DFT results

According to DFT-r2SCAN, NaCaSbCl6 [P312] has an effective mass of electrons of 1.23 m_0.